Computed values

Cs2KMoBr6 in Fm-3m; hybrid DFT (HSE06); magnetization M 0.30 μB per atom
3R-MoS2, -1.5% [11-20] uniaxial strain; GFN1-xTB (tight binding) (remark: doubtful: it relaxed to a cell whose proportions differ from the given one's by over 8%); strain energy per atom 1.794 meV atom⁻¹; uniaxial stress (+ tensile, − compressive) -2.177 GPa